crystal, symmetry, system, method, result
CoCuAl₅, R3m, "(112̄0) surface, 5.6 Å slab", PBEsol, work function Φ 4.33 eV
orthorhombic CaNbO₃, -, "(001) surface, 8.2 Å slab", r²SCAN+D3(BJ), calculated band gap 0.00 eV